Simulation summary

When ordered Na0.5Li0.5H [P4/mmm] (+2% biaxial strain in the (001) plane, other dimensions held) is calculated with PET-OMAD-S+D3(BJ) (machine-learned potential), the strain energy is 1.557 meV/atom and the average in-plane stress (σxx + σyy)/2 (tensile > 0) is 1.081 GPa.
When CoAg [P-6m2] (-1.2% uniaxial strain along [11-20]) is calculated with EAM (force field), the strain energy is 0.952 meV/atom and the σ_uniaxial (tensile > 0) is -1.810 GPa.
When RhIrO4 [Cmmm] (+1% biaxial strain in the (100) plane) is calculated with PET-MAD-S 1.6 (machine-learned potential), the strain energy is 3.853 meV/atom and the average in-plane stress (σxx + σyy)/2 (tensile > 0) is 5.686 GPa.
When ordered Sn0.75Si0.25 [P-4m2] (+1.6% uniaxial strain along [110], other dimensions held) is calculated with PBEsol+D3(BJ), the strain energy is 1.846 meV/atom and the σ_uniaxial (tensile > 0) is 1.236 GPa.
We ran AM05 on GeSn2N4 [P21/m] (+2% uniaxial strain along [001]) and found that its strain energy is 1.908 meV/atom and its σ_uniaxial (tensile > 0) is 2.050 GPa.
We ran PET-OMat-S (machine-learned potential) on GeSiO4 [I41md] (+1.5% uniaxial strain along [001]) and found that its strain energy is 2.783 meV/atom and its σ_uniaxial (tensile > 0) is 6.648 GPa.
We ran LDA on GaP [R-3m] (-0.75% biaxial strain in the (0001) plane) and found that its strain energy is 1.439 meV/atom and its average in-plane stress (σxx + σyy)/2 (tensile > 0) is -1.521 GPa.
When wurtzite InN (+2.4% shear strain between [0001] and [1-100]) is calculated with PBEsol, the strain energy is 1.306 meV/atom and the shear stress σs is 1.138 GPa.
When Ru5Ir [P-6m2] (+2.4% uniaxial strain along [1-100], other dimensions held) is calculated with LDA, the strain energy is 14.90 meV/atom and the σ_uniaxial (tensile > 0) is 14.52 GPa.
We ran GFN1-xTB (tight binding) on ordered Sn0.5Ge0.5 [Pmna] (+1% biaxial strain in the (001) plane) and found that its strain energy is 1.466 meV/atom and its average in-plane stress (σxx + σyy)/2 (tensile > 0) is 0.712 GPa.
We ran SevenNet-0 (machine-learned potential) on ordered Ta0.5Nb0.5P [Imm2] (+2.4% biaxial strain in the (010) plane) and found that its strain energy is 13.32 meV/atom and its average in-plane stress (σxx + σyy)/2 (tensile > 0) is 5.271 GPa.
When BaFe2S4 [I4/m] (-0.5% uniaxial strain along [001]) is calculated with AM05, the strain energy is 0.271 meV/atom and the σ_uniaxial (tensile > 0) is -0.891 GPa.
When SnWO5 [Pmn21] (-4.5% biaxial strain in the (010) plane, other dimensions held) is calculated with PBEsol, the strain energy is 86.70 meV/atom and the average in-plane stress (σxx + σyy)/2 (tensile > 0) is -23.60 GPa.
We ran GFN1-xTB (tight binding) on SnSi2Ge3 [Imm2] (-2.4% biaxial strain in the (001) plane) and found that its strain energy is 9.416 meV/atom and its average in-plane stress (σxx + σyy)/2 (tensile > 0) is -2.643 GPa.
When Al3PAs2 [P3m1] (+1.5% shear strain between [11-20] and [0001]) is calculated with SevenNet-0 (machine-learned potential), the strain energy is 0.503 meV/atom and the shear stress σs is 0.476 GPa.
We ran PET-OMAD-S (machine-learned potential) on Zr3N2O3 [Cmcm] (-0.5% uniaxial strain along [001]) and found that its strain energy is 0.254 meV/atom and its σ_uniaxial (tensile > 0) is -1.196 GPa.